First-principles data

HfAg2BaS4 [I222] by GGA-PBEsol → density 5.712 g/cm³, mean distance to the nearest neighbour 2.507 Å, lattice constant a 6.456 Å, lattice constant b 7.223 Å, lattice constant c 8.227 Å, mean distance from S to its 2 nearest neighbours 2.406 Å
CoNi2In3 [P4/mmm] by r²SCAN → density 9.482 g/cm³, mean distance to the nearest neighbour 2.698 Å, lattice constant a 3.147 Å, lattice constant c 9.210 Å, mean distance from the In site to its first shell of neighbours 2.787 Å